transition-state theory on HSE06-D3(BJ)//r²SCAN+rVV10 predicts that the reaction O-H* + HfCl4 → O-HfCl3* + HCl on a-Ta₂O₅ with an OH site density of 4.7 sites/nm² (1.27 nm² surface unit cell, gas-phase pressure of 10 Pa) (remark: not checked against measurements; one patch of a glass that a learned potential made; other bonds change too; the slab has a lower form; with estimated vibrations) has an EA (Arrhenius) for volatile product desorption at 250 °C of 0.41 eV and a log10 of the desorption rate constant of the gaseous product in s⁻¹ at 250 °C of 11.5.